We ran r²SCAN+rVV10 on orthorhombic Mg3WN4 in Fmm2 and found that its total magnetic moment per atom is 0.00 μ_B/atom.
We ran r²SCAN+rVV10 on tetragonal Cs2(HF2)Br in P4/mmm and found that its total magnetic moment per atom is 0.00 μ_B/atom.
We ran r²SCAN+rVV10 on Cu3Te2Se in Pmm2 and found that its total magnetic moment per atom is 0.00 μ_B/atom.
We ran r²SCAN+rVV10 on trigonal Ba3GeBr2 in P-3m1 and found that its total magnetic moment per atom is 0.00 μ_B/atom.
We ran r²SCAN+rVV10 on tetragonal Ag2BiInTe4 in I-42m and found that its total magnetic moment per atom is 0.00 μ_B/atom.
We ran r²SCAN+rVV10 on cubic Ba3AsBr3 in Pm-3m and found that its total magnetic moment per atom is 0.00 μ_B/atom.
We ran rev-vdW-DF2 on alpha-NaSbS2 and found that its total magnetic moment per atom is 0.00 μ_B/atom.
When orthorhombic Ba2TiSnO6 in Amm2 is calculated with r²SCAN+rVV10, the total magnetic moment per atom is 0.00 μ_B/atom.
We ran r2SCAN on hexagonal Sr2MgZn3 in P-6m2 and found that its total magnetic moment per atom is 0.00 μ_B/atom.
We ran rev-vdW-DF2 on triclinic MoTe3SeI in P-1 and found that its total magnetic moment per atom is 0.00 μ_B/atom.
When monoclinic K2Sn3S6 in C2/m is calculated with r²SCAN+rVV10, the total magnetic moment per atom is 0.00 μ_B/atom.
We ran r²SCAN+rVV10 on hexagonal Y3Ag3Hg2 in P-62m and found that its total magnetic moment per atom is 0.00 μ_B/atom.
We ran r²SCAN+rVV10 on orthorhombic YSc2Se3Cl3 in Pmmn and found that its total magnetic moment per atom is 0.00 μ_B/atom.
We ran r²SCAN+U on tetragonal KBaCo2O4 in I-4 and found that its total magnetic moment per atom is 0.12 μ_B/atom.
When tetragonal Cu2TeSe in P-4m2 is calculated with r2SCAN, the total magnetic moment per atom is 0.00 μ_B/atom.
When hexagonal ScBeSi in P6_3/mmc is calculated with r2SCAN, the total magnetic moment per atom is 0.00 μ_B/atom.
When tetragonal Pt5Hg4 in I4/mmm is calculated with r2SCAN, the total magnetic moment per atom is 0.00 μ_B/atom.
When orthorhombic Be4SbI5 in Pmm2 is calculated with r²SCAN+rVV10, the total magnetic moment per atom is 0.00 μ_B/atom.
When monoclinic NbO2I in P2_1/m is calculated with HSE06+D3, the total magnetic moment per atom is 0.00 μ_B/atom.
When LiSr2CuP2 in Pmmn is calculated with r2SCAN, the total magnetic moment per atom is 0.00 μ_B/atom.
We ran r2SCAN on hexagonal NaAuTe in P6_3/mmc and found that its total magnetic moment per atom is 0.00 μ_B/atom.
When Y2InAl3 in P63/mmc is calculated with r2SCAN, the total magnetic moment per atom is 0.00 μ_B/atom.
When Sr7Ge2Te2S7 in Pmn21 is calculated with r2SCAN, the total magnetic moment per atom is 0.00 μ_B/atom.
We ran r2SCAN on hexagonal Mg3BN3 in P6_3/mmc and found that its total magnetic moment per atom is 0.00 μ_B/atom.
We ran r2SCAN on tetragonal MgPd2Zn in I4/mmm and found that its total magnetic moment per atom is 0.00 μ_B/atom.
We ran r2SCAN on rhombohedral SnAs3 in R-3m and found that its total magnetic moment per atom is 0.00 μ_B/atom.
When orthorhombic PbW2O2Cl6 in Immm is calculated with r²SCAN+rVV10, the total magnetic moment per atom is 0.00 μ_B/atom.
We ran r2SCAN on BaNd2S4 in I-42d (remark: 4f moments left out) and found that its total magnetic moment per atom is 0.00 μ_B/atom.
When tetragonal RbAlCl4 in I4_1/a is calculated with r²SCAN+rVV10, the total magnetic moment per atom is 0.00 μ_B/atom.
We ran PBEsol on orthorhombic Nb3GeC in Cmcm and found that its total magnetic moment per atom is 0.00 μ_B/atom.
When triclinic Li8MgNp2O12 in P-1 is calculated with r2SCAN, the total magnetic moment per atom is 0.00 μ_B/atom.
We ran r2SCAN on rhombohedral Li2Pd2Al in R-3m and found that its total magnetic moment per atom is 0.00 μ_B/atom.